Computed values

| Crystal | Space group | System | Method | Remark | Result |
|---|---|---|---|---|---|
| a-SiO$_{2}$ surface at a coverage of 4.1 OH/nm² | - | band of the bend of SiH bonded to Cl and two O (2 modes per cell) at the reacting site after the step O-SiHCl2* + H2O → O-SiHCl(OH)* + HCl (earlier: SiHCl3 binds at O-H and loses Cl as HCl), simulation cell of 1.5 nm² | GGA-PBEsol | not checked against measurements; one small patch, and a learned potential made the glass; the product may have lower forms | infrared intensity (per cell, field normal to the surface) 5.0 km/mol |
| Ge–Si bond oxidation in Ge(SiH$_{3}$)F$_{2}$-SiH$_{3}$ (SiGe cluster model) by aqueous H$_{2}$O$_{2}$ | - | stepwise oxidation mechanism, 3 additional explicit waters, etchant concentration 1 mol/L | ωB97M-V/SMD//B3LYP-D4 | this method missed its lab check; a structure keeps a stray imaginary mode | electronic energy of the product complex relative to the separated reactants -495.4 kJ/mol |
| adsorbate-free Si(100) with buckled Si-Si dimers in a p(2×2) arrangement | - | Br atom (bonded to Si of the surface) of reacted HBr (split into Br (on Si) and H (on Si)), surface coverage 0.85 nm⁻² | r2SCAN ΔSCF on r2SCAN+rVV10 geometries | not checked against measurements; other products may be lower | core-level Br 3d5/2 binding-energy shift (relative to Br bonded to H in gaseous HBr) -3.19 eV; initial-state part of the Br 3d5/2 shift (relative to Br bonded to H in gaseous HBr) -0.22 eV; final-state (screening) part of the Br 3d5/2 shift (relative to Br bonded to H in gaseous HBr) -2.97 eV |
| cyclo[CCCH$_{2}$CH$_{2}$CHCCH$_{2}$CH]* → CCH$_{2}$CH$_{2}$CHCCH$_{2}$CHC* on Ir(211) | - | - | harmonic transition-state theory on RPBE//rev-vdW-DF2 | - | log10 of the forward rate constant in s⁻¹ (200 °C) 4.4; log10 of the forward rate constant in s⁻¹ (300 °C) 6.0; log10 of the forward rate constant in s⁻¹ (400 °C) 7.1; log10 of the backward rate constant in s⁻¹ (300 °C) 5.4 |
| ion-pair production in the gas phase (e + HSO$_{2}$ → SO$_{2}$⁺ + H⁻ + e) | - | - | r2SCAN-D4//ωB97X-D3(BJ) | not checked against measurements | thermochemical threshold energy at 0 K 12.35 eV |
| gaseous TiCp(OH)2 | - | name: (cyclopentadienyl)dihydroxotitanium | ωB97M-V//ωB97X-D3(BJ) | - | change in the cation's energy on relaxing from the neutral's geometry -0.19 eV |
| NbSi2 | P6222 | randomly placed Si vacancies, 3.2 per 100 lattice sites, or 5% of the Si sites | GGA-PBEsol | - | density of states at the Fermi level 0.36 states/(eV atom) |
| GaAs (F-43m) at a substitutional Be doping level of 8.1×10²⁰ cm⁻³ (Ga-site dopant fraction x = 3.7%) | - | neutral dopants in a periodic supercell, undoped r2SCAN lattice parameters, without SOC | HSE06 on r2SCAN geometries | this method missed its lab check | rise of the absorption edge (undoped host with as many holes in rigid bands) 0.480 eV; optical effective mass (undoped host with as many holes in rigid bands) 0.408 m_e; unscreened plasma energy (undoped host with as many holes in rigid bands) 1.66 eV |
| model native oxide of W: a-WO$_{3}$, 4.1 OH nm⁻² | - | reaction C2H3O2* + H2O → AcOH + OH* at a full inhibitor layer of acetic acid (bound by AcOH + OH* → C2H3O2* + H2O; 3.4 per nm²), 10 Pa gas pressure, 1.46 nm² cell | transition-state theory on optB88-vdW//r2SCAN+rVV10 | r2SCAN+rVV10 missed its lab check on layers' densities and losses; a higher saddle may lie on the way; one patch of a glass that a learned potential made; other bonds change too; the loss may only thin the layer | log10 of the net rate per site in s⁻¹, ignoring competing reactions (150 °C) -10.8; log10 of the net rate per site in s⁻¹, ignoring competing reactions (250 °C) -8.7; log10 of the net rate per site in s⁻¹, ignoring competing reactions (350 °C) -7.2; log10 of the net rate per site in s⁻¹, ignoring competing reactions (450 °C) -6.1 |
| rs-Al$_{0.67}$Sc$_{0.33}$N with 12.5 cation% Y | - | stress-free, Al$_{26}$Sc$_{16}$Y$_{6}$N$_{48}$ SQS supercell, one configuration | r2SCAN+rVV10 | - | volume per cation site 20.59 Å³ |
| RhCl3(ad) + SiCl3(ad) → RhCl2(ad) + SiCl4(ad) on RhSi(011) (MnP prototype, Si termination, b < a < c) | - | - | optB88-vdW//rev-vdW-DF2 | this method puts whole depositions too far uphill | reaction energy (each species adsorbed separately) 0.50 eV |
| A-type La$_{2}$O$_{3}$ | - | vacancy on the O sublattice, charge +1, spin 1/2, on the O site with 6 La at a mean 2.73 Å, about D3d symmetry, nucleus: O with 4 La at 2.30 to 2.45 Å, 2.3 Å from the atom with the most spin, mean of 6 alike | PBEsol on HSE06 geometries | - | isotropic ¹⁷O hyperfine coupling a -4.45 MHz; axial ¹⁷O hyperfine coupling b (A∥ = a + 2b) -0.54 MHz; quadrupole coupling eQVzz/h of ¹⁷O -0.52 MHz; net spin on the atom (in its Voronoi cell) 0.005 electrons |
| dissociation step *CH$_{2}$CHCH$_{2}$ → *CH$_{2}$CH + *CH$_{2}$ on the (100) facet of CoSi terminated by both Co and Si | - | - | rev-vdW-DF2 | this method missed its lab check; the barrier may be too low, as DFT didn't follow the whole path | activation barrier from the adsorbed reactant 1.16 eV |
| pair of neutral Mn and In atoms in vacuum | - | lowest-lying state found, unrestricted orbitals | scalar-relativistic LDA | unlike r2SCAN's | net number of unpaired spins (1.2 Å apart) 0.00; net number of unpaired spins (1.4 Å apart) 2 |
| a-In-Ga-O (cation ratio In:Ga = 2:1) | - | Ga atom (bonded to 4 O; 1.93 Å from the defect) at an O vacancy (charge 0; the missing O was bonded to 2 In and 1 Ga; nearest metals In at 1.5 Å, In at 1.8 Å, Ga at 1.9 Å, Ga at 3.5 Å and In at 3.6 Å) | HSE06 on r2SCAN geometries | such values missed their lab check; a learned potential made the glass | quadrupole coupling C_Q of ⁷¹Ga 23.5 MHz |
| formation of B* and O* from BO* on a γ-TiAl(110) slab terminated by its Al layer | - | - | rev-vdW-DF2 | this method missed its lab check | activation barrier from the adsorbed reactant 0.93 eV |